1. single Si vacancy at the Si-terminated C11b-WSi₂(101) surface, non-reconstructed surface, lowest-γ termination: DFT-r2SCAN (remark: this method missed its lab check on pure metals' adatoms; this ideal face wouldn't be stable in equilibrium; may not be converged with the cell's size) activation energy of diffusion, formation plus migration (along [010], stoichiometric crystal at 300 °C) 3.26 eV, activation energy of diffusion, formation plus migration (across [010], stoichiometric crystal at 300 °C) 3.64 eV
2. T-phase (P4mm) PbTiO₃ (001) layer between two grounded Pt (001) contacts, 17 cation planes thick, ending in TiO2, fcc Pt strained to fit the film, abrupt single-domain model, with Al in place of all the outermost cations at its top interface, polarized toward the top interface, reached by spontaneous reversal from the opposite polarity: TASK on r²SCAN+rVV10 geometries (remark: not checked against measurements; carriers spilled into the film in r2SCAN+rVV10, so barriers and fields reflect a pinned band edge, not the interface) out-of-plane electric field in the film (negative if it opposes the polarization) -2.9 MV/cm
3. hydrogen-terminated Si₀.₅Ge₀.₅(100) (2×1 reconstruction, one hydrogen atom at each end of every dimer), gain peak (mostly the antisymmetric deformation of CH3 bonded to C) in the infrared difference spectrum (after less before, reacting groups only, field normal to the surface, 20 cm-1 line width) of the step Si-H* + Hf(NEtMe)4 → Si-Hf(NEtMe)3* + HNEtMe, 1.2 nm² supercell: r²SCAN+rVV10 (remark: one random arrangement of the alloy; the product may have lower forms) harmonic wavenumber 1463 cm-1
4. baddeleyite-type hafnium dioxide, Al-for-Hf substitution adjacent to a Cu interstitial defect, charge -2, atom: Al with 5 O at 1.86 to 1.99 Å and 1 Cu at 2.56 Å, part of the defect: PBEsol ΔSCF on r²SCAN geometries (remark: such values missed their lab check, which had only other elements) core-level Al 2p binding-energy shift (relative to Al on Hf's site at charge -1) -0.21 eV
5. SiO₂/Si(001) under 1.5% biaxial tension, Si vacancy (charge 0; 2.1 Å into the Si from the interface; nearest its centre are Si at 0.8 Å, Si at 2.1 Å and O at 2.2 Å) in a stack: PBEsol on HSE06 geometries (remark: atoms' shifts narrowly missed their lab check; one small model of the interface; atoms move off their sites) initial-state Si 2p binding-energy shift caused by the defect (one atom 3.4 Å from the defect's centre) 0.13 eV, initial-state Si 2p binding-energy shift caused by the defect (one atom 3.6 Å from the defect's centre) -0.05 eV, initial-state Si 2p binding-energy shift caused by the defect (one atom 3.7 Å from the defect's centre, the lower in value of 2 sorts there) 0.02 eV, initial-state Si 2p binding-energy shift caused by the defect (one atom 3.7 Å from the defect's centre, the higher in value of 2 sorts there) 0.33 eV, initial-state Si 2p binding-energy shift caused by the defect (one atom 3.8 Å from the defect's centre, the lower in value of 2 sorts there) -0.06 eV, initial-state Si 2p binding-energy shift caused by the defect (one atom 3.8 Å from the defect's centre, the higher in value of 2 sorts there) 0.56 eV
6. amorphous In-Zn-O with In:Zn = 2:1, O atom (neighbours Zn at 1.95 Å (which has 4 O), Zn at 1.99 Å (4 O), In at 2.14 Å (5 O), In at 2.52 Å (6 O); 3.9 Å from the defect) at an O vacancy (charge +2; the missing O was bonded to 4 In; nearest metals In at 2.3 Å, In at 2.4 Å, In at 2.5 Å, In at 2.8 Å and Zn at 3.4 Å): HSE06 on r²SCAN geometries (remark: such values missed their lab check; a learned potential made the glass; the sign means little, as η is near 1) quadrupole coupling C_Q of ¹⁷O 1.49 MHz, field-gradient asymmetry η 0.92
7. InGaZnO4 [P2/m], N on O's site next to N on O's site, Ga and Zn ordered in rows, charge +1, spin 1/2, on the O site with 2 Ga and 2 Zn at a mean 1.99 Å and the O site with 2 Ga and 2 Zn at a mean 1.99 Å, about C2h symmetry, nucleus: Ga with 5 O at 1.88 to 2.16 Å, 3.55 Å from the atom with the most spin, mean of 4 alike: DD-PBE0 on HSE06 geometries net spin on the atom (in its Voronoi cell) 0.000 electrons
8. formation of SiH(OH)(GeH₃)(ONH₂) and GeH₄ from NH₂OH and SiH(OH)(GeH₃)₂ in aqueous solution, undissociated species, c = 1 mol/L, pure H2O as implicit solvent only: DLPNO-CCSD(T)/CBS//B3LYP-D4 plus ωB97M-V/SMD solvation (remark: checked against only a few measurements) Gibbs energy of reaction at 25 °C -81.7 kJ/mol
9. the reactant complex of the gas-phase ligand exchange Al(CH3)2Cl + SiH(CH3)3 → AlH(CH3)2 + SiCl(CH3)3, singlet: ωB97M-V//ωB97X-D3(BJ) (remark: not checked against measurements) enthalpy at 298 K relative to the separated reactants -37.9 kJ/mol
10. Ti2AlC [P63/mmc], Sb migration by the vacancy mechanism, on Al's site, paired with a vacancy of Al: PBEsol on r²SCAN geometries (remark: the same calculation in r2SCAN missed its lab check) activation energy of diffusion at a fixed vacancy concentration 0.69 eV
11. clean p(2×2)-reconstructed Si(100) surface with asymmetric (buckled) dimers after uptake of 6.8 N atoms/nm², surface unit cell of 1.18 nm²: r²SCAN+rVV10 (remark: a rebuilt layer, which a real surface needn't reach; this method missed its lab check on level shifts) shift of the vacuum level from the unmodified surface (against the potential deep in the slab) 0.19 eV
12. aqueous reaction HOOCCOOH + Ti(OH)3(OTi(OH)3) → Ti(OH)3(OC(O)(C(O)(OH))) + Ti(OH)4, undissociated species, c = 1 mol/L, pure H2O as implicit solvent only: DLPNO-CCSD(T)/CBS//B3LYP-D4 plus ωB97M-V/SMD solvation (remark: checked against only a few measurements) Gibbs energy of reaction at 25 °C 21.4 kJ/mol
13. amorphous Ga-Zn-O with Ga:Zn = 1:5, O atom (neighbours Zn at 1.78 Å (which has 3 O), Zn at 1.91 Å (4 O), Zn at 1.91 Å (4 O); 3.05 Å from the defect) at an O vacancy holding one H (charge +1; as H on metal; the missing O was bonded to 1 Ga and 2 Zn; nearest metals Ga at 1.8 Å, Zn at 1.9 Å, Zn at 2.4 Å, Zn at 3.3 Å and Zn at 3.6 Å): LAK ΔSCF on r²SCAN geometries (remark: not checked against measurements; a learned potential made the glass; without the cell's charged background, about 0.2 eV higher per unit of positive charge) core-level O 1s binding-energy shift (relative to its element's mean in the defect-free film) -0.22 eV
14. N₂O adsorbed on the Ru(0001) surface precovered with 5.9 × 10^14 CH₃/cm², 1.02 nm² surface supercell: optB88-vdW//rev-vdW-DF2 (remark: the same calculation in rev-vdW-DF2 missed its lab check on clean surfaces; an adsorbed state may be short-lived) change in adsorption energy from the clean surface (positive if weaker) -0.10 eV
15. α-arsenic(III) telluride, Li-for-As substitution, Wyckoff position 4i, 3-fold coordinated by Te, average bond length 2.67 Å: DFT-HSE06 (remark: spin-orbit coupling matters here, and is left out; this method missed its lab check) transition level above valence band (0/-2) 0.14 eV, transition level below conduction band (0/-2) 0.59 eV
16. Sn replacing Ni at the (011) twin boundary in NiSi with the MnP structure, areal solute density 1/0.66 nm⁻²: DFT-PBEsol (remark: not checked against measurements) Rice-Wang change in the work of separation per solute atom (negative if embrittling) (solute at its most stable site on either fracture surface) -2.93 eV
17. AlSb (F-43m) with Si replacing 1.56% of the Al atoms (2.7×10²⁰ cm⁻³), periodic doping, neutral charge state, lattice vectors held at pristine r2SCAN+rVV10 values, SOC off: TASK on r²SCAN geometries (remark: not checked against measurements; the conduction band edge is ill-defined) shift on doping of the lowest level into which the conduction band edge splits (minority spin) -0.148 eV, spectral weight of the lowest level into which the conduction band edge splits (minority spin) 24 %, shift on doping of the second-lowest level into which the conduction band edge splits (minority spin) 0.020 eV, spectral weight of the second-lowest level into which the conduction band edge splits (minority spin) 73 %
18. ZrC (zirconium monocarbide) [Fm3̄m, no. 225], under [111] uniaxial tensile stress: DFT-r2SCAN (remark: past the first instability in r2SCAN) volume change (at 32.5% tensile strain) 22.1 %, volume change (at 35% tensile strain) 23.5 %, volume change (at 37.5% tensile strain) 24.8 %, volume change (at 40% tensile strain) 25.3 %
19. acetic acid adsorbed on bare amorphous Al2O3, coverage 0.90 per nm², reacted: split into C2H3O2 (on Al) and H (on O), 1 O-H bond opened: RPBE-D3//r²SCAN+rVV10 (remark: not checked against measurements; one small patch, and a learned potential made the glass; other products may be lower) reactive adsorption energy from the gas (negative if exothermic) -2.11 eV
20. N6 Ta5 [P6₃/mcm, no. 193], F interstitial defect, lowest-energy site, F coordinated by 6 N and 2 Ta: DFT-r2SCAN (remark: the real crystal is probably full of vacancies, unlike this ideal one) shortest F-N distance 2.12 Å, shortest F-Ta distance 2.21 Å, distance of F from the nearest ideal N site 1.75 Å
21. rhombohedral perovskite lanthanum aluminum oxide, N-for-O substitution adjacent to a vacancy on the O sublattice, charge-state-specific ground-state geometry: DFT-HSE06 (remark: rough, as the host's stress is far from linear; the supercell may bias an open shell's anisotropy; not checked against measurements) change in formation energy at a hydrostatic volume change of -1.5% (charge 0) 22 meV, change in formation energy at a hydrostatic volume change of +1.5% (charge 0) -26 meV, change in formation energy at +2% biaxial strain in the (001) plane (charge 0) -66 meV, change in formation energy at -1% strain under uniaxial stress along [100] in the most favourable orientation (charge 0) -32 meV, change in formation energy at +1% strain under uniaxial stress along [100] in the most favourable orientation (charge 0) -29 meV
22. GaN (gallium(III) nitride), Ca-for-Ga substitution adjacent to a F interstitial defect, charge -1, C1 symmetry, local vibrational mode: the 2nd highest of 9, mostly of atoms other than the defect's F: PBEsol at r²SCAN's lattice (remark: may lie within the host's longitudinal optical band) harmonic wavenumber 759 cm-1
23. the aqueous cleavage of the Zr-O bond of Zr(OH)2F-OZr(OH)3 (a cluster model of ZrO2) by H2O2 (keeping its O-O bond), 3 further explicit waters, etchant at 1 mol/L, a path on which the metal first binds the new group: r²SCAN-D4/SMD//B3LYP-D4 (remark: this method missed its lab check; in ωB97M-V/SMD it lies below a neighboring minimum, so is no barrier from that side; includes the metal's uptake of water; the metal may hold too few waters; forms with a further bridge, which can be much lower, were left out) Gibbs energy of the third transition state relative to the separated reactants (H transfer, 25 °C) -107.1 kJ/mol
24. BPSG (Si₂₈B₆P₄O₇₅ model, Si:B:P = 14:3:2), reaction Si-O + CH3OH → Si-OCH3 + H-O of one molecule with one Si-O bond, bond with min. E_TS among those tested: rev-vdW-DF2 on r²SCAN+rVV10 geometries (remark: barely checked against measurements; the glass is a bond-switching model; probably about 0.2 eV too low, to judge by coupled cluster on molecules; a higher saddle may lie on the way) activation barrier (from the molecule's lowest state beside the bond) 0.60 eV